Calculated properties

| Compound | Space group | Case | Method | N(E) within ~0.4 eV of E_F [states/eV per atom] |
|---|---|---|---|---|
| tetragonal Nb2Ru2Au | P4/mbm, no. 127 | Cu incorporated on the Au sublattice (CuAu), 1-in-6 replacement | DFT-PBEsol | 0.678 |